DFT results

trigonal SrAgCu2Sb2 (P-3m1), In at the Sb position, 1 in every 8 substituted | r2SCAN | length of lattice vector a 4.443 Å | c lattice constant 7.750 Å | average distance from the dopant site to its 10 nearest neighbors 3.030 Å | ΔV/V (per-atom volumes) -0.292 %
rock-salt scandium monosulfide, C at the S position, 1 in every 16 substituted | r2SCAN | length of lattice vector a 5.188 Å | average distance from the dopant site to its 6 nearest neighbors 2.325 Å | ΔV/V (per-atom volumes) -1.251 %